Calculated properties

## Ir(C2H4)2Cp adsorbed on Ir(211)
detailed balance with unit sticking on RPBE//rev-vdW-DF2 results
remark: the same calculation in rev-vdW-DF2 missed its lab check on binding energies; some starts fell apart, so it may be short-lived
log10 of the desorption rate constant in s⁻¹ at 200 °C: 10.0
log10 of the desorption rate constant in s⁻¹ at 300 °C: 11.8
log10 of the desorption rate constant in s⁻¹ at 400 °C: 13.0

## dmbd adsorbed on Ru(10-15), dmbd: 2,3-dimethylbutadiene
detailed balance with unit sticking on optB88-vdW//rev-vdW-DF2 results
remark: the same calculation in rev-vdW-DF2 missed its lab check on binding energies
log10 of the desorption rate constant in s⁻¹ at 200 °C: -14.8
log10 of the desorption rate constant in s⁻¹ at 300 °C: -9.1
log10 of the desorption rate constant in s⁻¹ at 400 °C: -5.1

## HI adsorbed on Co/Si-terminated CoSi(100)
detailed balance with unit sticking on RPBE//rev-vdW-DF2 results
remark: the same calculation in rev-vdW-DF2 missed its lab check on binding energies
log10 of the desorption rate constant in s⁻¹ at 200 °C: 12.6
log10 of the desorption rate constant in s⁻¹ at 300 °C: 12.9
log10 of the desorption rate constant in s⁻¹ at 400 °C: 13.1

## MoOI2/Mo(111)
detailed balance with unit sticking on rev-vdW-DF2 results
remark: this method missed its lab check on binding energies; a bond is so stretched that an adsorbate may be little more than its pieces
log10 of the desorption rate constant in s⁻¹ at 200 °C: -58.4
log10 of the desorption rate constant in s⁻¹ at 300 °C: -45.0
log10 of the desorption rate constant in s⁻¹ at 400 °C: -35.5

## cyclic CH2CH2CH2CHCH adsorbed on the Co(0001) surface
detailed balance with unit sticking on r2SCAN+rVV10//rev-vdW-DF2 results
remark: the same calculation in rev-vdW-DF2 missed its lab check on binding energies
log10 of the desorption rate constant in s⁻¹ at 200 °C: 3.4
log10 of the desorption rate constant in s⁻¹ at 300 °C: 5.8
log10 of the desorption rate constant in s⁻¹ at 400 °C: 7.6

## Al[N(CH3)2]3 adsorbate on the Al-terminated Al3Ti(110) slab
detailed balance with unit sticking on RPBE//rev-vdW-DF2 results
remark: the same calculation in rev-vdW-DF2 missed its lab check on binding energies
log10 of the desorption rate constant in s⁻¹ at 200 °C: 10.7
log10 of the desorption rate constant in s⁻¹ at 300 °C: 12.2
log10 of the desorption rate constant in s⁻¹ at 400 °C: 13.3

## HCl adsorbed on Si-terminated ZrSi2(021) (axes c < a < b)
detailed balance with unit sticking on rev-vdW-DF2 results
remark: this method missed its lab check on binding energies; some starts fell apart, so it may be short-lived
log10 of the desorption rate constant in s⁻¹ at 200 °C: 12.6
log10 of the desorption rate constant in s⁻¹ at 300 °C: 12.9
log10 of the desorption rate constant in s⁻¹ at 400 °C: 13.1

## Al(CH3)3 adsorbed on Al/Co-terminated CoAl(110)
detailed balance with unit sticking on rev-vdW-DF2 results
remark: this method missed its lab check on binding energies; some starts fell apart, so it may be short-lived
log10 of the desorption rate constant in s⁻¹ at 200 °C: 5.2
log10 of the desorption rate constant in s⁻¹ at 300 °C: 7.5
log10 of the desorption rate constant in s⁻¹ at 400 °C: 9.0

## adsorbed CH2CCHCCH on Al/Ni-terminated NiAl(110)
detailed balance with unit sticking on r2SCAN+rVV10//rev-vdW-DF2 results
remark: the same calculation in rev-vdW-DF2 missed its lab check on binding energies
log10 of the desorption rate constant in s⁻¹ at 200 °C: -16.5
log10 of the desorption rate constant in s⁻¹ at 300 °C: -10.1
log10 of the desorption rate constant in s⁻¹ at 400 °C: -5.7

## SiI3CH2CHCH2 adsorbed on the (010) surface of NiSi with mixed Ni/Si termination (lattice parameters b < a < c)
detailed balance with unit sticking on rev-vdW-DF2 results
remark: this method missed its lab check on binding energies
log10 of the desorption rate constant in s⁻¹ at 200 °C: -4.4
log10 of the desorption rate constant in s⁻¹ at 300 °C: -0.1
log10 of the desorption rate constant in s⁻¹ at 400 °C: 2.9

## AlCl3 adsorbed on Cu(111)
detailed balance with unit sticking on rev-vdW-DF2 results
remark: this method missed its lab check on binding energies
log10 of the desorption rate constant in s⁻¹ at 200 °C: 2.8
log10 of the desorption rate constant in s⁻¹ at 300 °C: 5.0
log10 of the desorption rate constant in s⁻¹ at 400 °C: 6.5

## SiH4 on Si-terminated tetragonal WSi2(112)
detailed balance with unit sticking on r2SCAN+rVV10//rev-vdW-DF2 results
remark: the same calculation in rev-vdW-DF2 missed its lab check on binding energies
log10 of the desorption rate constant in s⁻¹ at 200 °C: 11.5
log10 of the desorption rate constant in s⁻¹ at 300 °C: 11.7
log10 of the desorption rate constant in s⁻¹ at 400 °C: 11.8

## SiCl3CH3 adsorbed on Si-terminated NbSi2(10-12)
detailed balance with unit sticking on r2SCAN+rVV10//rev-vdW-DF2 results
remark: the same calculation in rev-vdW-DF2 missed its lab check on binding energies
log10 of the desorption rate constant in s⁻¹ at 200 °C: 12.1
log10 of the desorption rate constant in s⁻¹ at 300 °C: 12.7
log10 of the desorption rate constant in s⁻¹ at 400 °C: 13.1

## MoOBr2 adsorbed on Si-terminated Mo5Si3(110)
detailed balance with unit sticking on RPBE//rev-vdW-DF2 results
remark: the same calculation in rev-vdW-DF2 missed its lab check on binding energies
log10 of the desorption rate constant in s⁻¹ at 200 °C: -6.2
log10 of the desorption rate constant in s⁻¹ at 300 °C: -1.7
log10 of the desorption rate constant in s⁻¹ at 400 °C: 1.4

## AlBr adsorbed on Al/Sc-terminated Al3Sc(111)
detailed balance with unit sticking on optB88-vdW//rev-vdW-DF2 results
remark: the same calculation in rev-vdW-DF2 missed its lab check on binding energies
log10 of the desorption rate constant in s⁻¹ at 200 °C: -4.4
log10 of the desorption rate constant in s⁻¹ at 300 °C: -0.9
log10 of the desorption rate constant in s⁻¹ at 400 °C: 1.6

## CH3CH(CH3)CH3 adsorbed on θ-CuAl2(001) with Al termination
detailed balance with unit sticking on rev-vdW-DF2 results
remark: this method missed its lab check on binding energies
log10 of the desorption rate constant in s⁻¹ at 200 °C: 11.8
log10 of the desorption rate constant in s⁻¹ at 300 °C: 12.3
log10 of the desorption rate constant in s⁻¹ at 400 °C: 12.6

## adsorbed Al(CH3)Cl2 on Al/Ir-terminated IrAl(110)
detailed balance with unit sticking on r2SCAN+rVV10//rev-vdW-DF2 results
remark: the same calculation in rev-vdW-DF2 missed its lab check on binding energies
log10 of the desorption rate constant in s⁻¹ at 200 °C: -4.8
log10 of the desorption rate constant in s⁻¹ at 300 °C: -1.0
log10 of the desorption rate constant in s⁻¹ at 400 °C: 1.6

## cyclo[CH2CH2CH2CH2CH2] adsorbed on Mo/N-terminated β-Mo2N(001)
detailed balance with unit sticking on optB88-vdW//rev-vdW-DF2 results
remark: the same calculation in rev-vdW-DF2 missed its lab check on binding energies
log10 of the desorption rate constant in s⁻¹ at 200 °C: 8.6
log10 of the desorption rate constant in s⁻¹ at 300 °C: 9.8
log10 of the desorption rate constant in s⁻¹ at 400 °C: 10.7

## CH2CNH adsorbed on Ni-terminated δ-Ni2Si(100) (axes b < a < c)
detailed balance with unit sticking on RPBE//rev-vdW-DF2 results
remark: the same calculation in rev-vdW-DF2 missed its lab check on binding energies
log10 of the desorption rate constant in s⁻¹ at 200 °C: 5.8
log10 of the desorption rate constant in s⁻¹ at 300 °C: 7.9
log10 of the desorption rate constant in s⁻¹ at 400 °C: 9.3

## adsorbed NH3 on Al/Rh-terminated RhAl(110)
detailed balance with unit sticking on RPBE//rev-vdW-DF2 results
remark: the same calculation in rev-vdW-DF2 missed its lab check on binding energies
log10 of the desorption rate constant in s⁻¹ at 200 °C: 11.6
log10 of the desorption rate constant in s⁻¹ at 300 °C: 12.2
log10 of the desorption rate constant in s⁻¹ at 400 °C: 12.6

## Al(CH3)2F* on γ-TiAl(110) with Al termination
detailed balance with unit sticking on RPBE//rev-vdW-DF2 results
remark: the same calculation in rev-vdW-DF2 missed its lab check on binding energies
log10 of the desorption rate constant in s⁻¹ at 200 °C: 11.6
log10 of the desorption rate constant in s⁻¹ at 300 °C: 12.7
log10 of the desorption rate constant in s⁻¹ at 400 °C: 13.5

## SiHF3 surface species on a TaSi2(10-12) slab with silicon termination
detailed balance with unit sticking on rev-vdW-DF2 results
remark: this method missed its lab check on binding energies; some starts fell apart, so it may be short-lived
log10 of the desorption rate constant in s⁻¹ at 200 °C: 13.1
log10 of the desorption rate constant in s⁻¹ at 300 °C: 13.3
log10 of the desorption rate constant in s⁻¹ at 400 °C: 13.5

## CH3CCH on the silicon-terminated IrSi(011) surface, Miller index referred to axes b < a < c
detailed balance with unit sticking on optB88-vdW//rev-vdW-DF2 results
remark: the same calculation in rev-vdW-DF2 missed its lab check on binding energies
log10 of the desorption rate constant in s⁻¹ at 200 °C: -2.4
log10 of the desorption rate constant in s⁻¹ at 300 °C: 1.1
log10 of the desorption rate constant in s⁻¹ at 400 °C: 3.6

## CH3CH(CH3)NCH2 surface species on a CoSi2(111) slab with silicon termination
detailed balance with unit sticking on rev-vdW-DF2 results
remark: this method missed its lab check on binding energies
log10 of the desorption rate constant in s⁻¹ at 200 °C: 3.4
log10 of the desorption rate constant in s⁻¹ at 300 °C: 6.0
log10 of the desorption rate constant in s⁻¹ at 400 °C: 7.8